NiCu4Ag2In2 (C2/m) by vdW-DF-C09 (remark: doubtful: it includes the strain energy of another functional's geometry) → energy of formation 0.05 eV per atom